Relaxed structures from a DFT study of Co substituting for Al at the Σ5 (210)[001] symmetric tilt grain boundary in CsCl-type RuAl

They can include metastable forms and reference structures, such as a clean host or a free molecule. Learned potentials proposed many of the starting structures, and made any amorphous part.

A periodic cell (Al101CoRu102, net moment 4.1 μB), relaxed in r2SCAN with the first 36 atoms held:
204
Lattice="8.9491 0 0 0 13.3405 0 0 0 23.1187" pbc="T T T"
Al 1.492 8.792 0.239
Al 4.475 8.792 0.239
Al 7.458 8.792 0.239
Ru 0 10.866 0.193
Ru 2.983 10.866 0.193
Ru 5.966 10.866 0.193
Al 1.492 2.019 0.323
Al 4.475 2.019 0.323
Al 7.458 2.019 0.323
Ru 0 4.009 0.529
Ru 2.983 4.009 0.529
Ru 5.966 4.009 0.529
Al 1.492 5.805 1.626
Al 4.475 5.805 1.626
Al 7.458 5.805 1.626
Al 1.492 12.457 1.63
Al 4.475 12.457 1.63
Al 7.458 12.457 1.63
Ru 0 7.885 1.984
Ru 2.983 7.885 1.984
Ru 5.966 7.885 1.984
Al 1.492 3.628 21.249
Al 4.475 3.628 21.249
Al 7.458 3.628 21.249
Ru 0 8.159 21.508
Ru 2.983 8.159 21.508
Ru 5.966 8.159 21.508
Ru 0 1.497 21.608
Ru 2.983 1.497 21.608
Ru 5.966 1.497 21.608
Al 1.492 12.789 22.153
Al 4.475 12.789 22.153
Al 7.458 12.789 22.153
Ru 1.492 6.187 22.344
Ru 4.475 6.187 22.344
Ru 7.458 6.187 22.344
Ru 0.001 1.17 2.056
Ru 2.983 1.17 2.056
Ru 5.966 1.167 2.051
Al 1.492 3.221 2.719
Al 4.473 3.219 2.716
Al 7.46 3.219 2.716
Al 1.492 9.86 2.744
Al 4.474 9.863 2.736
Al 7.458 9.863 2.736
Ru 2.986 5.178 3.471
Ru 5.966 5.166 3.464
Ru 8.946 5.177 3.471
Ru 0 11.796 3.462
Ru 2.984 11.796 3.463
Ru 5.966 11.799 3.463
Al 4.482 7.207 4.05
Al 7.45 7.207 4.049
Al 1.491 0.494 4.097
Al 4.476 0.493 4.096
Al 7.457 0.493 4.096
Al 1.492 7.206 4.055
Ru 2.988 2.49 4.716
Ru 5.966 2.49 4.707
Ru 8.945 2.49 4.717
Ru 2.987 9.161 4.725
Ru 5.966 9.174 4.721
Ru 8.945 9.161 4.725
Al 1.492 4.45 5.429
Al 4.478 4.459 5.452
Al 7.454 4.459 5.452
Al 1.491 11.11 5.517
Al 4.473 11.109 5.52
Al 7.461 11.11 5.52
Ru 5.966 6.509 6.043
Ru 0.014 6.5 6.074
Ru 2.968 6.501 6.074
Ru 0 13.131 6.08
Ru 2.984 13.131 6.08
Ru 5.966 13.129 6.078
Al 1.492 1.81 6.702
Al 4.481 1.811 6.7
Al 7.451 1.811 6.7
Al 1.491 8.512 6.697
Al 4.485 8.499 6.699
Al 7.448 8.499 6.699
Ru 0.024 3.82 7.449
Ru 2.959 3.82 7.449
Ru 5.966 3.79 7.435
Ru 2.985 10.397 7.554
Ru 5.966 10.402 7.553
Ru 8.947 10.397 7.555
Co 1.491 5.81 7.938
Al 4.497 5.821 7.97
Al 7.435 5.821 7.969
Al 1.492 12.485 8.041
Al 4.475 12.482 8.041
Al 7.458 12.482 8.041
Ru 2.987 1.177 8.724
Ru 5.966 1.164 8.73
Ru 8.945 1.177 8.724
Ru 0.006 7.766 8.773
Ru 2.976 7.766 8.773
Ru 5.966 7.795 8.821
Al 1.492 3.074 9.485
Al 4.486 3.087 9.461
Al 7.446 3.087 9.461
Al 1.492 9.709 9.679
Al 4.466 9.713 9.684
Al 7.466 9.713 9.684
Ru 0.002 5.175 9.921
Ru 2.982 5.175 9.921
Ru 5.967 5.194 9.966
Ru 0.001 11.844 10.049
Ru 2.983 11.844 10.049
Ru 5.966 11.839 10.05
Al 1.492 0.547 10.591
Al 4.474 0.55 10.596
Al 7.458 0.55 10.596
Ru 1.491 7.16 10.767
Ru 4.434 7.162 10.782
Ru 7.497 7.162 10.782
Ru -0.001 2.475 11.759
Ru 2.982 2.476 11.758
Ru 5.966 2.482 11.761
Al 1.492 4.56 11.79
Al 4.463 4.553 11.795
Al 7.47 4.553 11.795
Al 1.492 11.321 11.883
Al 4.474 11.32 11.884
Al 7.458 11.32 11.884
Ru 0.002 9.329 12.092
Ru 2.98 9.329 12.092
Ru 5.966 9.326 12.081
Al 1.492 0.878 13.188
Al 4.475 0.878 13.19
Al 7.456 0.877 13.191
Al 1.492 7.531 13.182
Al 4.476 7.534 13.185
Al 7.457 7.534 13.185
Ru 0 5.457 13.546
Ru 2.983 5.457 13.545
Ru 5.966 5.453 13.538
Ru 0 12.169 13.612
Ru 2.983 12.169 13.613
Ru 5.966 12.168 13.613
Al 1.492 3.475 14.287
Al 4.476 3.475 14.289
Al 7.457 3.475 14.289
Al 1.491 10.12 14.276
Al 4.475 10.118 14.274
Al 7.458 10.118 14.274
Ru 0 1.54 15.023
Ru 2.982 1.539 15.023
Ru 5.965 1.539 15.024
Ru 0 8.171 15.025
Ru 2.983 8.171 15.025
Ru 5.966 8.171 15.024
Al 1.492 6.136 15.617
Al 4.476 6.136 15.616
Al 7.456 6.136 15.617
Al 1.491 12.844 15.656
Al 4.474 12.844 15.656
Al 7.458 12.844 15.656
Ru 0.001 4.168 16.279
Ru 2.983 4.168 16.279
Ru 5.966 4.167 16.279
Ru 0 10.847 16.266
Ru 2.983 10.847 16.266
Ru 5.966 10.847 16.266
Al 1.492 8.878 17.01
Al 4.475 8.878 17.009
Al 7.458 8.878 17.009
Al 1.492 2.228 17.081
Al 4.474 2.228 17.081
Al 7.458 2.228 17.081
Ru 0 0.204 17.638
Ru 2.983 0.204 17.638
Ru 5.966 0.204 17.638
Ru 0 6.831 17.611
Ru 2.984 6.831 17.611
Ru 5.966 6.831 17.612
Al 1.492 4.842 18.26
Al 4.475 4.842 18.26
Al 7.458 4.842 18.26
Al 1.492 11.52 18.259
Al 4.475 11.52 18.259
Al 7.457 11.52 18.259
Ru 0 9.542 18.998
Ru 2.984 9.542 18.998
Ru 5.966 9.542 18.999
Ru 0.001 2.94 19.112
Ru 2.983 2.94 19.112
Ru 5.967 2.94 19.112
Al 1.492 7.517 19.526
Al 4.474 7.517 19.526
Al 7.458 7.517 19.526
Al 1.492 0.857 19.598
Al 4.474 0.857 19.597
Al 7.458 0.857 19.597
Ru 0 12.172 20.285
Ru 2.983 12.172 20.285
Ru 5.966 12.172 20.285
Ru 0 5.552 20.363
Ru 2.983 5.552 20.363
Ru 5.966 5.552 20.363
Al 1.492 10.255 21.021
Al 4.475 10.256 21.021
Al 7.458 10.256 21.021

A periodic cell (Al101CoRu102, net moment 3.3 μB), relaxed in r2SCAN with the first 36 atoms held:
204
Lattice="8.9491 0 0 0 13.3405 0 0 0 23.1187" pbc="T T T"
Al 1.492 8.792 0.239
Al 4.475 8.792 0.239
Al 7.458 8.792 0.239
Ru 0 10.866 0.193
Ru 2.983 10.866 0.193
Ru 5.966 10.866 0.193
Al 1.492 2.019 0.323
Al 4.475 2.019 0.323
Al 7.458 2.019 0.323
Ru 0 4.009 0.529
Ru 2.983 4.009 0.529
Ru 5.966 4.009 0.529
Al 1.492 5.805 1.626
Al 4.475 5.805 1.626
Al 7.458 5.805 1.626
Al 1.492 12.457 1.63
Al 4.475 12.457 1.63
Al 7.458 12.457 1.63
Ru 0 7.885 1.984
Ru 2.983 7.885 1.984
Ru 5.966 7.885 1.984
Al 1.492 3.628 21.249
Al 4.475 3.628 21.249
Al 7.458 3.628 21.249
Ru 0 8.159 21.508
Ru 2.983 8.159 21.508
Ru 5.966 8.159 21.508
Ru 0 1.497 21.608
Ru 2.983 1.497 21.608
Ru 5.966 1.497 21.608
Al 1.492 12.789 22.153
Al 4.475 12.789 22.153
Al 7.458 12.789 22.153
Ru 1.492 6.187 22.344
Ru 4.475 6.187 22.344
Ru 7.458 6.187 22.344
Ru 0 1.169 2.054
Ru 2.983 1.169 2.054
Ru 5.966 1.169 2.054
Al 1.492 3.219 2.716
Al 4.475 3.219 2.717
Al 7.458 3.219 2.717
Al 1.492 9.864 2.736
Al 4.475 9.864 2.736
Al 7.458 9.864 2.736
Ru 0 5.169 3.467
Ru 2.983 5.168 3.467
Ru 5.966 5.169 3.467
Ru 0 11.801 3.465
Ru 2.983 11.801 3.465
Ru 5.966 11.801 3.465
Al 1.492 0.496 4.097
Al 4.475 0.496 4.098
Al 7.458 0.496 4.098
Al 1.492 7.206 4.058
Al 4.474 7.206 4.058
Al 7.458 7.206 4.058
Ru 0 2.493 4.712
Ru 2.984 2.493 4.712
Ru 5.966 2.493 4.713
Ru 0.001 9.176 4.723
Ru 2.983 9.176 4.723
Ru 5.967 9.176 4.723
Al 1.492 4.463 5.453
Al 4.475 4.463 5.453
Al 7.458 4.463 5.453
Al 1.492 11.117 5.523
Al 4.476 11.117 5.523
Al 7.458 11.117 5.523
Ru 5.966 6.513 6.05
Ru 0.001 6.512 6.051
Ru 2.982 6.512 6.052
Ru 0.001 13.14 6.083
Ru 2.984 13.14 6.083
Ru 5.967 13.141 6.083
Al 1.492 1.823 6.708
Al 4.471 1.823 6.712
Al 7.461 1.823 6.712
Al 1.492 8.503 6.701
Al 4.475 8.503 6.7
Al 7.458 8.503 6.7
Ru 0.001 3.802 7.444
Ru 2.982 3.802 7.445
Ru 5.966 3.803 7.444
Ru -0.001 10.407 7.553
Ru 2.984 10.407 7.553
Ru 5.966 10.407 7.556
Al 1.491 5.832 7.968
Al 4.475 5.832 7.962
Al 7.458 5.832 7.962
Al 1.492 12.49 8.043
Al 4.478 12.491 8.045
Al 7.455 12.491 8.045
Ru 0.011 1.169 8.744
Ru 2.973 1.17 8.745
Ru 5.967 1.177 8.734
Ru 2.985 7.801 8.802
Ru 5.966 7.799 8.801
Ru 8.947 7.801 8.802
Al 1.492 3.096 9.472
Al 4.468 3.091 9.468
Al 7.465 3.091 9.468
Al 1.492 9.726 9.69
Al 4.476 9.728 9.691
Al 7.456 9.728 9.691
Ru 2.992 5.196 9.945
Ru 5.967 5.191 9.941
Ru 8.942 5.197 9.945
Ru 0.003 11.847 10.048
Ru 2.981 11.848 10.049
Ru 5.967 11.854 10.066
Al 4.472 0.565 10.6
Al 7.462 0.565 10.6
Al 1.492 0.56 10.664
Ru 1.492 7.174 10.781
Ru 4.478 7.167 10.783
Ru 7.453 7.167 10.783
Ru 0.013 2.524 11.754
Ru 2.97 2.525 11.754
Ru 5.966 2.474 11.761
Al 1.492 4.6 11.788
Al 4.486 4.567 11.799
Al 7.447 4.567 11.799
Al 1.492 11.347 11.897
Al 4.459 11.339 11.895
Al 7.474 11.339 11.895
Ru 0.004 9.338 12.094
Ru 2.98 9.339 12.094
Ru 5.966 9.349 12.088
Co 1.492 0.836 13.089
Al 4.437 0.89 13.187
Al 7.495 0.889 13.187
Al 1.492 7.535 13.187
Al 4.479 7.541 13.185
Al 7.454 7.541 13.185
Ru 2.989 5.462 13.545
Ru 8.944 5.462 13.544
Ru 5.966 5.459 13.556
Ru 0.006 12.172 13.645
Ru 2.977 12.172 13.645
Ru 5.966 12.189 13.608
Al 1.492 3.469 14.234
Al 4.469 3.466 14.283
Al 7.464 3.465 14.283
Al 1.492 10.111 14.277
Al 4.487 10.118 14.275
Al 7.446 10.118 14.275
Ru 0.041 1.524 15.018
Ru 2.942 1.525 15.019
Ru 5.966 1.54 15.01
Ru 2.985 8.171 15.026
Ru 5.966 8.169 15.029
Ru 8.948 8.171 15.026
Al 1.492 6.132 15.615
Al 4.47 6.132 15.62
Al 7.463 6.132 15.62
Al 1.492 12.83 15.671
Al 4.483 12.849 15.663
Al 7.449 12.849 15.663
Ru 0.005 4.149 16.266
Ru 2.979 4.149 16.266
Ru 5.967 4.165 16.273
Ru 2.985 10.845 16.266
Ru 5.966 10.848 16.268
Ru 8.948 10.845 16.266
Al 1.492 8.873 17.009
Al 4.476 8.875 17.011
Al 7.458 8.875 17.011
Al 1.492 2.228 17.098
Al 4.481 2.226 17.077
Al 7.452 2.226 17.077
Ru 2.985 0.208 17.634
Ru 5.966 0.204 17.642
Ru 8.947 0.208 17.634
Ru 0.001 6.823 17.61
Ru 2.983 6.823 17.611
Ru 5.967 6.827 17.611
Al 1.492 4.836 18.254
Al 4.474 4.837 18.253
Al 7.459 4.837 18.254
Al 1.492 11.518 18.264
Al 4.474 11.518 18.26
Al 7.458 11.519 18.26
Ru 0.001 9.539 18.997
Ru 2.983 9.539 18.997
Ru 5.967 9.541 18.998
Ru 2.986 2.939 19.112
Ru 5.967 2.94 19.111
Ru 8.947 2.939 19.112
Al 1.492 7.515 19.525
Al 4.476 7.515 19.525
Al 7.457 7.515 19.525
Al 1.492 0.857 19.598
Al 4.475 0.858 19.599
Al 7.458 0.858 19.599
Ru 0 12.173 20.284
Ru 2.984 12.173 20.284
Ru 5.966 12.172 20.285
Ru 0.001 5.551 20.361
Ru 2.983 5.551 20.361
Ru 5.966 5.551 20.362
Al 1.492 10.256 21.019
Al 4.475 10.256 21.02
Al 7.458 10.256 21.02

A periodic cell (Al101CoRu102, net moment 4.1 μB), relaxed in r2SCAN with the first 36 atoms held:
204
Lattice="8.9491 0 0 0 13.3405 0 0 0 23.1187" pbc="T T T"
Al 1.492 8.792 0.239
Al 4.475 8.792 0.239
Al 7.458 8.792 0.239
Ru 0 10.866 0.193
Ru 2.983 10.866 0.193
Ru 5.966 10.866 0.193
Al 1.492 2.019 0.323
Al 4.475 2.019 0.323
Al 7.458 2.019 0.323
Ru 0 4.009 0.529
Ru 2.983 4.009 0.529
Ru 5.966 4.009 0.529
Al 1.492 5.805 1.626
Al 4.475 5.805 1.626
Al 7.458 5.805 1.626
Al 1.492 12.457 1.63
Al 4.475 12.457 1.63
Al 7.458 12.457 1.63
Ru 0 7.885 1.984
Ru 2.983 7.885 1.984
Ru 5.966 7.885 1.984
Al 1.492 3.628 21.249
Al 4.475 3.628 21.249
Al 7.458 3.628 21.249
Ru 0 8.159 21.508
Ru 2.983 8.159 21.508
Ru 5.966 8.159 21.508
Ru 0 1.497 21.608
Ru 2.983 1.497 21.608
Ru 5.966 1.497 21.608
Al 1.492 12.789 22.153
Al 4.475 12.789 22.153
Al 7.458 12.789 22.153
Ru 1.492 6.187 22.344
Ru 4.475 6.187 22.344
Ru 7.458 6.187 22.344
Ru 0.001 1.167 2.05
Ru 5.966 1.167 2.049
Ru 2.983 1.167 2.05
Al 1.492 3.218 2.715
Al 4.475 3.218 2.715
Al 7.458 3.218 2.715
Al 1.492 9.857 2.742
Al 4.474 9.859 2.74
Al 7.458 9.858 2.74
Ru 0 5.166 3.466
Ru 2.983 5.166 3.466
Ru 5.966 5.165 3.466
Ru 0 11.794 3.462
Ru 2.983 11.794 3.462
Ru 5.966 11.795 3.462
Al 1.492 0.491 4.094
Al 4.473 0.494 4.087
Al 7.459 0.494 4.087
Al 1.492 7.2 4.06
Al 4.475 7.2 4.059
Al 7.458 7.2 4.059
Ru 0.001 2.487 4.707
Ru 2.983 2.487 4.707
Ru 5.966 2.488 4.706
Ru -0.001 9.167 4.729
Ru 2.984 9.167 4.729
Ru 5.966 9.166 4.727
Al 1.492 4.457 5.451
Al 4.474 4.456 5.451
Al 7.459 4.456 5.451
Al 1.492 11.105 5.521
Al 4.475 11.103 5.523
Al 7.458 11.103 5.523
Ru 2.985 6.502 6.053
Ru 5.966 6.502 6.052
Ru 8.947 6.502 6.053
Ru 2.99 13.132 6.069
Ru 5.966 13.133 6.062
Ru 8.943 13.131 6.069
Al 1.492 1.81 6.702
Al 4.475 1.814 6.701
Al 7.458 1.814 6.701
Al 1.492 8.485 6.704
Al 4.479 8.49 6.71
Al 7.452 8.49 6.71
Ru 0.002 3.785 7.441
Ru 2.981 3.786 7.441
Ru 5.966 3.792 7.438
Ru 0.002 10.392 7.569
Ru 2.981 10.392 7.569
Ru 5.966 10.395 7.555
Al 1.492 5.819 7.963
Al 4.476 5.817 7.966
Al 7.456 5.817 7.966
Al 1.492 12.496 7.995
Al 4.505 12.483 8.023
Al 7.427 12.484 8.023
Ru 0 1.145 8.734
Ru 2.983 1.145 8.734
Ru 5.966 1.167 8.728
Ru 2.983 7.785 8.808
Ru 5.966 7.775 8.823
Ru 8.948 7.785 8.807
Al 1.492 3.064 9.465
Al 4.473 3.075 9.461
Al 7.459 3.075 9.461
Al 1.491 9.678 9.737
Al 4.496 9.7 9.707
Al 7.436 9.7 9.707
Ru 0.003 5.169 9.94
Ru 2.981 5.169 9.94
Ru 5.966 5.174 9.947
Ru 0.021 11.806 9.98
Ru 2.963 11.806 9.98
Ru 5.966 11.842 10.083
Al 1.492 0.528 10.612
Al 4.476 0.541 10.593
Al 7.457 0.54 10.592
Ru 1.49 7.135 10.79
Ru 4.453 7.136 10.801
Ru 7.479 7.135 10.8
Ru 2.986 2.47 11.755
Ru 5.966 2.474 11.759
Ru 8.946 2.47 11.755
Al 1.492 4.543 11.795
Al 4.476 4.544 11.794
Al 7.457 4.544 11.793
Al 4.404 11.358 11.889
Al 7.528 11.358 11.889
Co 1.492 11.51 11.886
Ru 0.037 9.358 12.056
Ru 2.947 9.358 12.055
Ru 5.966 9.388 12.076
Al 1.491 0.867 13.182
Al 4.465 0.872 13.19
Al 7.466 0.872 13.19
Al 1.492 7.536 13.183
Al 4.478 7.565 13.177
Al 7.455 7.565 13.176
Ru 2.986 5.467 13.532
Ru 5.966 5.469 13.533
Ru 8.947 5.467 13.532
Ru 5.966 12.181 13.59
Ru 0.014 12.164 13.7
Ru 2.969 12.164 13.7
Al 1.492 10.101 14.233
Al 1.492 3.481 14.286
Al 4.473 3.482 14.286
Al 7.459 3.482 14.285
Al 4.495 10.124 14.269
Al 7.438 10.124 14.269
Ru 0 1.54 15.021
Ru 2.982 1.54 15.022
Ru 5.966 1.552 15.014
Ru -0.001 8.182 15.021
Ru 2.984 8.182 15.021
Ru 5.966 8.175 15.023
Al 1.492 6.141 15.608
Al 4.474 6.141 15.608
Al 7.458 6.141 15.608
Al 1.491 12.874 15.705
Al 4.5 12.864 15.681
Al 7.432 12.864 15.681
Ru 0.001 4.171 16.273
Ru 2.983 4.171 16.274
Ru 5.967 4.175 16.275
Ru 0.003 10.852 16.258
Ru 2.98 10.852 16.258
Ru 5.966 10.855 16.27
Al 1.492 8.88 17.009
Al 4.476 8.886 17.008
Al 7.457 8.887 17.008
Al 1.492 2.232 17.082
Al 4.477 2.233 17.079
Al 7.455 2.234 17.079
Ru 0 6.837 17.605
Ru 2.984 6.837 17.605
Ru 5.967 6.837 17.608
Ru 2.988 0.213 17.651
Ru 5.966 0.213 17.655
Ru 8.944 0.213 17.651
Al 1.492 4.848 18.255
Al 4.475 4.849 18.256
Al 7.459 4.848 18.256
Al 1.492 11.523 18.26
Al 4.473 11.521 18.26
Al 7.459 11.521 18.26
Ru 0 9.546 18.996
Ru 2.984 9.546 18.996
Ru 5.966 9.545 18.998
Ru 0.001 2.946 19.11
Ru 2.984 2.946 19.11
Ru 5.966 2.948 19.111
Al 1.492 7.52 19.523
Al 4.475 7.519 19.524
Al 7.458 7.519 19.524
Al 1.492 0.863 19.601
Al 4.474 0.865 19.606
Al 7.458 0.865 19.606
Ru 0.001 12.172 20.286
Ru 2.983 12.172 20.286
Ru 5.966 12.173 20.287
Ru 0 5.554 20.361
Ru 2.983 5.554 20.361
Ru 5.966 5.554 20.362
Al 1.492 10.255 21.02
Al 4.475 10.256 21.021
Al 7.458 10.256 21.021

A periodic cell (Al101CoRu102, net moment 3.5 μB), relaxed in r2SCAN with the first 36 atoms held:
204
Lattice="8.9491 0 0 0 13.3405 0 0 0 23.1187" pbc="T T T"
Al 1.492 8.792 0.239
Al 4.475 8.792 0.239
Al 7.458 8.792 0.239
Ru 0 10.866 0.193
Ru 2.983 10.866 0.193
Ru 5.966 10.866 0.193
Al 1.492 2.019 0.323
Al 4.475 2.019 0.323
Al 7.458 2.019 0.323
Ru 0 4.009 0.529
Ru 2.983 4.009 0.529
Ru 5.966 4.009 0.529
Al 1.492 5.805 1.626
Al 4.475 5.805 1.626
Al 7.458 5.805 1.626
Al 1.492 12.457 1.63
Al 4.475 12.457 1.63
Al 7.458 12.457 1.63
Ru 0 7.885 1.984
Ru 2.983 7.885 1.984
Ru 5.966 7.885 1.984
Al 1.492 3.628 21.249
Al 4.475 3.628 21.249
Al 7.458 3.628 21.249
Ru 0 8.159 21.508
Ru 2.983 8.159 21.508
Ru 5.966 8.159 21.508
Ru 0 1.497 21.608
Ru 2.983 1.497 21.608
Ru 5.966 1.497 21.608
Al 1.492 12.789 22.153
Al 4.475 12.789 22.153
Al 7.458 12.789 22.153
Ru 1.492 6.187 22.344
Ru 4.475 6.187 22.344
Ru 7.458 6.187 22.344
Ru 0 1.171 2.055
Ru 2.983 1.171 2.055
Ru 5.966 1.171 2.055
Al 1.492 3.221 2.716
Al 4.475 3.221 2.717
Al 7.458 3.221 2.716
Al 1.492 9.866 2.733
Al 4.475 9.866 2.731
Al 7.458 9.866 2.731
Ru 0.001 5.171 3.468
Ru 2.983 5.171 3.468
Ru 5.966 5.171 3.468
Ru 0 11.804 3.463
Ru 2.983 11.804 3.463
Ru 5.966 11.804 3.462
Al 1.492 0.5 4.098
Al 4.474 0.5 4.098
Al 7.458 0.5 4.098
Al 1.492 7.208 4.059
Al 4.476 7.207 4.059
Al 7.457 7.207 4.059
Ru 0.001 2.499 4.713
Ru 2.983 2.499 4.713
Ru 5.967 2.498 4.713
Ru 2.986 9.179 4.716
Ru 5.967 9.178 4.717
Ru 8.947 9.18 4.716
Al 1.492 4.468 5.457
Al 4.476 4.468 5.456
Al 7.457 4.468 5.456
Al 1.492 11.123 5.516
Al 4.478 11.124 5.515
Al 7.455 11.125 5.515
Ru 2.985 6.515 6.053
Ru 5.966 6.514 6.056
Ru 8.947 6.516 6.053
Ru 0.001 13.145 6.083
Ru 2.983 13.145 6.083
Ru 5.966 13.147 6.083
Al 1.492 1.83 6.71
Al 4.474 1.829 6.708
Al 7.458 1.829 6.708
Al 1.491 8.512 6.684
Al 4.481 8.507 6.695
Al 7.452 8.507 6.695
Ru 2.985 3.808 7.449
Ru 5.966 3.809 7.45
Ru 8.947 3.808 7.449
Ru 2.988 10.416 7.535
Ru 5.966 10.415 7.545
Ru 8.944 10.416 7.535
Al 1.492 5.827 7.964
Al 4.477 5.832 7.975
Al 7.456 5.832 7.976
Al 1.492 12.491 8.046
Al 4.475 12.493 8.045
Al 7.457 12.493 8.045
Ru 2.985 1.179 8.737
Ru 5.966 1.181 8.734
Ru 8.948 1.179 8.736
Ru 0.01 7.801 8.774
Ru 2.973 7.801 8.773
Ru 5.966 7.801 8.814
Al 1.492 3.097 9.476
Al 4.477 3.104 9.473
Al 7.456 3.104 9.473
Al 1.492 9.761 9.611
Al 4.472 9.73 9.664
Al 7.461 9.73 9.664
Ru 0.013 5.205 9.964
Ru 2.971 5.205 9.963
Ru 5.967 5.209 9.971
Ru 5.966 11.848 10.06
Ru 2.989 11.851 10.062
Ru 8.944 11.851 10.062
Al 1.492 0.558 10.599
Al 4.478 0.561 10.601
Al 7.455 0.561 10.6
Ru 4.429 7.183 10.773
Ru 7.502 7.182 10.774
Ru 1.492 7.252 10.773
Ru 0.003 2.483 11.771
Ru 2.98 2.484 11.771
Ru 5.966 2.487 11.773
Al 1.492 4.581 11.819
Al 4.466 4.562 11.811
Al 7.467 4.561 11.811
Al 1.492 11.311 11.878
Al 4.471 11.301 11.887
Al 7.461 11.3 11.887
Ru 0.037 9.281 12.086
Ru 2.947 9.28 12.084
Ru 5.966 9.316 12.09
Co 1.492 7.456 13.146
Al 1.491 0.865 13.191
Al 4.476 0.864 13.192
Al 7.456 0.864 13.192
Al 4.479 7.513 13.182
Al 7.454 7.513 13.181
Ru 2.987 5.446 13.583
Ru 5.967 5.438 13.562
Ru 8.946 5.447 13.582
Ru 0.001 12.154 13.609
Ru 2.982 12.154 13.61
Ru 5.966 12.151 13.611
Al 4.483 3.447 14.289
Al 7.45 3.447 14.29
Al 1.492 3.452 14.291
Al 1.492 10.115 14.271
Al 4.479 10.107 14.282
Al 7.454 10.107 14.282
Ru 0 1.522 15.024
Ru 2.982 1.522 15.025
Ru 5.966 1.518 15.027
Ru 0.024 8.15 15.001
Ru 2.959 8.15 15.002
Ru 5.966 8.161 15.021
Al 1.492 6.116 15.633
Al 4.483 6.129 15.633
Al 7.45 6.129 15.633
Al 1.491 12.828 15.658
Al 4.472 12.827 15.657
Al 7.46 12.827 15.657
Ru 2.987 4.153 16.279
Ru 5.966 4.154 16.283
Ru 8.947 4.153 16.279
Ru 2.984 10.826 16.263
Ru 5.966 10.838 16.27
Ru 8.948 10.826 16.263
Al 1.492 8.872 17.014
Al 4.48 8.871 17.012
Al 7.453 8.871 17.012
Al 1.492 2.217 17.083
Al 4.475 2.217 17.084
Al 7.458 2.217 17.083
Ru 0 0.191 17.638
Ru 2.983 0.192 17.638
Ru 5.966 0.194 17.639
Ru 2.985 6.833 17.604
Ru 5.966 6.825 17.619
Ru 8.948 6.833 17.604
Al 1.492 4.837 18.259
Al 4.472 4.836 18.261
Al 7.461 4.836 18.261
Al 1.492 11.511 18.257
Al 4.474 11.512 18.261
Al 7.458 11.512 18.261
Ru 0 9.538 18.998
Ru 2.984 9.538 18.998
Ru 5.966 9.538 19.002
Ru 0.001 2.935 19.111
Ru 2.983 2.935 19.111
Ru 5.967 2.937 19.113
Al 1.492 7.513 19.524
Al 4.473 7.514 19.528
Al 7.46 7.514 19.528
Al 1.492 0.853 19.596
Al 4.475 0.853 19.597
Al 7.458 0.853 19.597
Ru 0.001 12.169 20.286
Ru 2.983 12.169 20.286
Ru 5.967 12.169 20.287
Ru 5.966 5.549 20.364
Ru 0.001 5.551 20.361
Ru 2.983 5.551 20.361
Al 1.492 10.254 21.02
Al 4.474 10.255 21.022
Al 7.459 10.255 21.022
